Computed values

InGaZnO4 in the amorphous state, O atom (bonded to 2 In and 1 Ga; to 1 In and 2 Ga without the defect; 2.09 Å from the defect) at an O vacancy (charge +2; the missing O was bonded to 1 In and 2 Ga; nearest metals In at 2.1 Å, Ga at 2.6 Å, Ga at 2.7 Å, Ga at 2.8 Å and Zn at 3.0 Å); r²SCAN (remark: not checked against measurements; a learned potential made the glass; includes a lasting rearrangement of the glass; without the cell's charged background, about 0.2 eV higher per unit of positive charge; with the core hole its sign may differ); ΔE_B(O 1s, initial state) with respect to the pristine-film O average: 0.04 eV; O 1s binding energy shift in the initial-state approximation, relative to the same atom without the defect: -0.38 eV